Calculated properties

Experimentally, unstrained Ba3V2O8 (rhombohedral, R-3m) has an optical gap of 4.0 eV (fundamental absorption boundary, optical absorption). When Ba3V2O8 (R-3m) (+1% biaxial strain in the (0001) plane) is calculated with HSE06, the computed electronic band gap is 5.4 eV.
When tetragonal Ba₂CdN₂ (#139) (+1% uniaxial strain along [110]) is calculated with HSE06@PBE, the computed electronic band gap is 1.1 eV.
When tetragonal Cs₄KCuO₂Se (#123) is calculated with evGW0@r2SCAN, the computed electronic band gap is 2.1 eV.
When orthorhombic Ca₂LaIr (#63) is calculated with HSE06, the computed electronic band gap is 0.0 eV.
We ran HSE06 on Na4K2I5Cl (C2/m) (+1.2% shear strain between [010] and [001]) (remark: doubtful: the differences between the cells may be largely numerical noise or rounding) and found that its computed electronic band gap is 4.5 eV.
We ran GW (G₀W₀@r2SCAN) on orthorhombic Cs₄AuH₃ (#69) (Fmmm order) and found that its computed electronic band gap is 3.7 eV.
When trigonal BaGe₄O₉ (#150) is calculated with HSE03, the computed electronic band gap is 4.9 eV.
We ran GW (G₀W₀@r2SCAN) on tetragonal Ge₂SiN₄ (#122) (-2% uniaxial strain along [001]) and found that its computed electronic band gap is 4.5 eV.
We ran sX-LDA on BeZnSi2P4 (C2) and found that its computed electronic band gap is 1.6 eV.
We ran r²SCAN on monoclinic AgP₃O₈ (#12) and found that its computed electronic band gap is 3.5 eV.
We ran revPBE0 on cubic SiH₄ (#217) and found that its computed electronic band gap is 9.1 eV.
We ran HSEsol on trigonal Hf₂SnS₄Te₂ (#156) and found that its computed electronic band gap is 0.0 eV.
When monoclinic Ag₂FeSiS₄ (#7) (spins 90° spiral) is calculated with AM05, the computed electronic band gap is 0.0 eV.
When tetragonal Fe₇Au₉ (#139) (on the lattice of Fe7Pd9) is calculated with HSE06, the computed electronic band gap is 0.0 eV.
When Cs2TiF2I4 (C2/m) (on the lattice of Cs2TiF2Br4) is calculated with HSE06, the computed electronic band gap is 1.5 eV.
We ran LDA (VWN) on tetragonal Cr₄BC (#97) (+1.6% biaxial strain in the (001) plane) and found that its computed electronic band gap is 0.0 eV.